formula	space group	functional	E<sub>f</sub> [eV atom⁻¹]
CuCo<sub>2</sub>Ta<sub>3</sub>	P4/mmm	MACE-MPA-0 (machine-learned potential)	-0.03
CoHgC<sub>4</sub>N<sub>4</sub>Se<sub>4</sub>	I-4	MACE-MPA-0 (machine-learned potential)	0.24